compound	space group	functional	lowest optical-branch frequency at the BZ center (negative for an imaginary mode) [1/cm]
MgScPd2	Cmmm, #65	PET-MAD-S 1.6 (machine-learned potential)	75.57
TiNb4Mo	F-43m, #216	PET-OMat-S (machine-learned potential)	35.83